Computed values

r²SCAN predicts that a (100) film of V3Rh7 (about 13 Å thick ({110} on the underlying cubic axes), with Co for the outermost Rh) (remark: doubtful) has a work function Φ of 4.02 eV.

GAM gives Ca4PoTe3 in No. 221 a polycrystalline longitudinal elastic wave velocity v_l of 3.625 km s⁻¹, a polycrystalline transverse sound velocity of 2.131 km s⁻¹ and an elastic-constant Debye temperature T_D of 214.7 K.

B3LYP gives CrCsTe2 in No. 12 a magnetic moment per atom of 0.75 μ_B/atom.

HSE predicts that alpha-polonium(311) surface (thickness t = 5.0 Å) has a calculated band-gap energy of 0.00 eV. When bulk Po (Pm-3m) is measured, the band gap is 0 eV (metallic, no gap).

LDA predicts that Zn2Cs2STe2(110) surface in No. 12 (thickness t = 8.2 Å) has an EA of 1.94 eV.

rev-vdW-DF2 predicts that PtPdGe2S8 in No. 12 has a mixing energy relative to PdGeS4 and PtGeS4 in the P2/m structure of -0.076 meV/atom.

TASK gives a (10-11)-oriented film of W3Te4 (ca. 14 Å thick, outermost tellurium exchanged for selenium) a calculated band-gap energy of 0.00 eV.

MS-PBEl predicts that a neutral germanium-site vacancy (VGe) in GeSi3C3Sn in No. 6 (supercell size: 32 atoms, reference: pure elements) (remark: doubtful: it includes the strain energy of another functional's geometry) has an energy of formation of 1.24 eV.